| Compound | Space group | Functional | Formation enthalpy [eV atom⁻¹] |
|---|---|---|---|
| Ru$_2$PbBaO$_6$ | P4$_2$/mcm | SevenNet-l3i5 (machine-learned potential) | -1.31 |
| InB$_2$P$_3$ | Imm2 | DFT-PBEsol | -0.11 |